First-principles data

- CO₂ phase I: r2SCAN+D3(BJ) electron band mass 0.71 mₑ
- La₃YSc₂O₉ (P3m1, no. 156): DFT (r2SCAN) electron band mass 1.50 mₑ